{"compound": "Ta3Cr5", "space_group": "P4/mmm", "method": "DFT-r2SCAN", "near-Fermi-level density of states (DOS, window half-width ≈ 0.2 eV) [states/eV per atom]": 0.589}
{"compound": "γ'-MoC", "space_group": "P63/mmc", "system": "at 8 GPa", "method": "WC", "near-Fermi-level density of states (DOS, window half-width ≈ 0.2 eV) [states/eV per atom]": 0.348}
{"compound": "CuGaZn", "space_group": "P4/nmm", "system": "on the lattice of CuGaAl", "method": "DFT-r2SCAN", "near-Fermi-level density of states (DOS, window half-width ≈ 0.2 eV) [states/eV per atom]": 0.320, "direction-averaged Drude plasma frequency [eV]": 8.776, "unscreened plasma energy in the basal plane [eV]": 9.030, "c-axis unscreened plasma energy [eV]": 8.245, "ρ0λ averaged over transport directions [10⁻¹⁶ Ω m²]": 8.175, "bulk resistivity × MFP, basal plane [10⁻¹⁶ Ω m²]": 7.716}
{"compound": "B4 Cu1 Ti3", "space_group": "Pmmm", "method": "r2SCAN-L", "near-Fermi-level density of states (DOS, window half-width ≈ 0.2 eV) [states/eV per atom]": 0.367}
{"compound": "C2 Nb1 W1", "space_group": "Pmm2", "method": "HISS", "near-Fermi-level density of states (DOS, window half-width ≈ 0.2 eV) [states/eV per atom]": 0.462, "average Fermi velocity [10⁵ m/s]": 4.472}
{"compound": "C1 Si2 Sr1 W2", "space_group": "P4/mmm", "method": "rVV10", "near-Fermi-level density of states (DOS, window half-width ≈ 0.2 eV) [states/eV per atom]": 0.463}
{"compound": "Mg1 Zr3", "space_group": "I4/mmm", "method": "MS-B86bl", "near-Fermi-level density of states (DOS, window half-width ≈ 0.2 eV) [states/eV per atom]": 0.802, "average Fermi velocity [10⁵ m/s]": 2.470}
{"compound": "Cd1 Se2 Sn1", "space_group": "P4/mmm", "method": "DFT-PBEsol", "near-Fermi-level density of states (DOS, window half-width ≈ 0.2 eV) [states/eV per atom]": 0.201}
{"compound": "Al1 Mg2 Pd2", "space_group": "Immm", "method": "DFT-PBEsol", "near-Fermi-level density of states (DOS, window half-width ≈ 0.2 eV) [states/eV per atom]": 0.373, "Hill-averaged shear modulus GH [GPa]": 35.50, "E_VRH [GPa]": 94.44, "Poisson's ratio (Hill)": 0.330, "longitudinal sound speed in the polycrystalline material [km s⁻¹]": 5.012, "shear sound speed (polycrystalline) [km s⁻¹]": 2.523}
{"compound": "Hf3 N2 Zr1", "space_group": "Amm2", "method": "mBEEF", "near-Fermi-level density of states (DOS, window half-width ≈ 0.2 eV) [states/eV per atom]": 0.406}
{"compound": "orthorhombic WP", "method": "LDA (VWN)", "near-Fermi-level density of states (DOS, window half-width ≈ 0.2 eV) [states/eV per atom]": 0.401}
{"compound": "Pd2CuAl3", "space_group": "P4/mmm", "method": "optB88-vdW", "near-Fermi-level density of states (DOS, window half-width ≈ 0.2 eV) [states/eV per atom]": 0.285}
{"compound": "Cu1 Rh2 Zr1", "space_group": "Fm-3m", "system": "keeping the NbRh2Cu lattice", "method": "r2SCAN-L", "near-Fermi-level density of states (DOS, window half-width ≈ 0.2 eV) [states/eV per atom]": 0.852, "average Fermi velocity [10⁵ m/s]": 2.776}
{"compound": "O2 Pr1 Y1", "space_group": "R-3m", "method": "DFT-HSE06", "near-Fermi-level density of states (DOS, window half-width ≈ 0.2 eV) [states/eV per atom]": 0.156, "near-EF spin polarization [%]": -0.10, "maximum spin magnetic moment on a single atom [μB]": 1.915}
{"compound": "Nb1 Ta2", "space_group": "Fd-3m", "system": "keeping the ZrTa2 lattice", "method": "SCAN", "near-Fermi-level density of states (DOS, window half-width ≈ 0.2 eV) [states/eV per atom]": 1.317}
{"compound": "Rh4GaAlSn2", "space_group": "Pmmm", "method": "DFT-PBEsol", "near-Fermi-level density of states (DOS, window half-width ≈ 0.2 eV) [states/eV per atom]": 0.361, "Hill-averaged shear modulus GH [GPa]": 59.80, "E_VRH [GPa]": 162.2, "Poisson's ratio (Hill)": 0.356, "longitudinal sound speed in the polycrystalline material [km s⁻¹]": 5.101, "shear sound speed (polycrystalline) [km s⁻¹]": 2.413}
{"compound": "rock-salt TiN", "system": "(111) biaxial strain, ε = -2.4%", "method": "DFT-HSE06", "near-Fermi-level density of states (DOS, window half-width ≈ 0.2 eV) [states/eV per atom]": 0.308, "average Fermi velocity [10⁵ m/s]": 9.402, "total energy per atom referenced to zero strain [meV per atom]": 22.29, "mean in-plane stress σ∥ (positive = tensile) [GPa]": -16.41}
{"compound": "Au1 Ba2 Cu1", "space_group": "R3m", "method": "HSEsol", "near-Fermi-level density of states (DOS, window half-width ≈ 0.2 eV) [states/eV per atom]": 0.506, "average Fermi velocity [10⁵ m/s]": 3.744, "Hill-averaged shear modulus GH [GPa]": 8.39, "E_VRH [GPa]": 22.01, "elastic stiffness constant C11 [GPa]": 46.85, "elastic stiffness constant C12 [GPa]": 20.69}
{"compound": "B1 Zr2", "space_group": "R3m", "method": "SCAN", "near-Fermi-level density of states (DOS, window half-width ≈ 0.2 eV) [states/eV per atom]": 0.675}
{"compound": "Cu1 Hf1 Sc1", "space_group": "P4/nmm", "system": "keeping the HfTiCu lattice", "method": "DFT-PBEsol", "remark": "doubtful: two programs disagree under PBEsol", "near-Fermi-level density of states (DOS, window half-width ≈ 0.2 eV) [states/eV per atom]": 0.919, "maximum spin magnetic moment on a single atom [μB]": 0.346, "direction-averaged Drude plasma frequency [eV]": 3.595, "unscreened plasma energy in the basal plane [eV]": 3.947, "c-axis unscreened plasma energy [eV]": 2.761, "ρ0λ averaged over transport directions [10⁻¹⁶ Ω m²]": 13.24}
{"compound": "PdNi2InSb", "space_group": "P3m1", "system": "at 2.5 GPa", "method": "DFT-r2SCAN", "near-Fermi-level density of states (DOS, window half-width ≈ 0.2 eV) [states/eV per atom]": 0.505}
{"compound": "Ge2 V1", "space_group": "I4/mmm", "system": "under +3.6% shear between [001] and [110]", "method": "TASK", "near-Fermi-level density of states (DOS, window half-width ≈ 0.2 eV) [states/eV per atom]": 0.388, "average Fermi velocity [10⁵ m/s]": 5.424}
{"compound": "Al3 Co1 Ni1 Ru1", "space_group": "P4mm", "system": "(110) biaxial strain, ε = -1%", "method": "DFT-PBEsol", "near-Fermi-level density of states (DOS, window half-width ≈ 0.2 eV) [states/eV per atom]": 0.397, "total energy per atom referenced to zero strain [meV per atom]": 3.233, "mean in-plane stress σ∥ (positive = tensile) [GPa]": -4.372}
{"compound": "Ca2GaSn", "space_group": "Amm2", "method": "DFT-HSE06", "near-Fermi-level density of states (DOS, window half-width ≈ 0.2 eV) [states/eV per atom]": 0.227, "average Fermi velocity [10⁵ m/s]": 5.906}